DFT results

Compound & Case & Functional & Remark & IE from the bulk valence band edge (two-face mean) [eV] \\
\hline
M-phase (P21/c) HfO$_{2}$ ($\bar{1}$11) film with 5 layers of metal ions and vacuum on both sides & with 1 NH3 taken up on each face per 44 Å² cell & r²SCAN+rVV10 & the same calculation in HSE06 missed its lab check; sensitive to the arrangement of H; the k-mesh can miss a band edge & 5.69 \\